Simulation summary

[DFT-PBEsol] orthorhombic Pca2_1 Hf0.5Zr0.5O2 doped with Si on 6.25% of the cation sites, with uncompensated vacancies on 3.12% of the O sites, fully relaxed, single Hf15Zr15Si2O62 SQS (remark: not checked against measurements; the polar phase is strongly distorted; uncertain, as one strain is very soft): Hill bulk modulus = 188 GPa, Hill shear modulus = 76 GPa
[DFT (r2SCAN)] polar orthorhombic (Pca21) ZrO2 with Ce on 6.25% of the cation sites, with the dopants filling adjacent cation planes in turn, normal to the polar phase's c axis, stress-free, Zr30Ce2O64 cell (remark: not checked against measurements): Hill bulk modulus = 202 GPa, Hill shear modulus = 101 GPa
[DFT (r2SCAN)] polar orthorhombic (Pca21) ZrO2 with Ga on 6.25% of the cation sites and Nb on 6.25% of the cation sites, stress-free, one quasi-random Zr28Ga2Nb2O64 cell (remark: not checked against measurements): Hill bulk modulus = 180 GPa, Hill shear modulus = 94 GPa
[DFT-PBEsol] polar orthorhombic (Pca21) Hf0.5Zr0.5O2 with Y on 6.25% of the cation sites and compensating vacancies on 1.56% of the O sites, stress-free, one quasi-random Hf15Zr15Y2O63 cell (remark: not checked against measurements): Hill bulk modulus = 208 GPa, Hill shear modulus = 99 GPa
[DFT (r2SCAN)] polar Pca2₁ HfO2 with cation-site fractions of 3.12% Lu and 3.12% Ta, fully relaxed, single Hf30LuTaO64 SQS (remark: not checked against measurements): Hill bulk modulus = 218 GPa, Hill shear modulus = 117 GPa
[DFT-PBEsol] polar Pca2₁ Hf0.5Zr0.5O2 with cation-site fractions of 3.12% Al and 3.12% Ta, fully relaxed, single Hf15Zr15AlTaO64 SQS (remark: not checked against measurements): Hill bulk modulus = 206 GPa, Hill shear modulus = 105 GPa
[DFT (r2SCAN)] Gd–Ga co-doped polar o-phase Hf0.5Zr0.5O2 (Pca2_1) with Gd on 6.25% and Ga on 6.25% of cation sites, compensated by vacancies on 3.12% of O sites, fully relaxed, single Hf14Zr14Gd2Ga2O62 SQS (remark: not checked against measurements): Hill bulk modulus = 201 GPa, Hill shear modulus = 92 GPa
[DFT-PBEsol] Mn-doped polar orthorhombic ZrO2 (Pca2₁) with Mn on 3.12% of cation sites and charge-compensating vacancies on 1.56% of O sites, fully relaxed, single Zr31MnO63 SQS (remark: not checked against measurements): Hill bulk modulus = 200 GPa, Hill shear modulus = 96 GPa
[hybrid DFT (HSE06)] Sc-doped polar orthorhombic Hf0.5Zr0.5O2 (Pca2₁) with Sc on 6.25% of cation sites and charge-compensating vacancies on 1.56% of O sites, fully relaxed, single Hf15Zr15Sc2O63 SQS (remark: not checked against measurements): Hill bulk modulus = 211 GPa, Hill shear modulus = 107 GPa
[r2SCAN+rVV10] tetragonal (P42/nmc) HfO2 with Sr on 6.25% of the cation sites and compensating vacancies on 3.12% of the O sites, with the dopants filling adjacent cation planes in turn, normal to the polar phase's c axis, stress-free, Hf30Sr2O62 cell (remark: not checked against measurements; the tetragonal cell is distorted, and is tetragonal only on average): Hill bulk modulus = 211 GPa, Hill shear modulus = 77 GPa
[DFT (LDA)] Mg-doped polar orthorhombic Hf0.5Zr0.5O2 (Pca2₁) with Mg on 6.25% of cation sites and charge-compensating vacancies on 3.12% of O sites, fully relaxed, single Hf15Zr15Mg2O62 SQS (remark: not checked against measurements): Hill bulk modulus = 218 GPa, Hill shear modulus = 98 GPa
[hybrid DFT (HSE06)] Co-doped polar orthorhombic HfO2 (Pca2₁) with Co on 3.12% of cation sites and charge-compensating vacancies on 1.56% of O sites, fully relaxed, single Hf31CoO63 SQS (remark: not checked against measurements): Hill bulk modulus = 210 GPa, Hill shear modulus = 111 GPa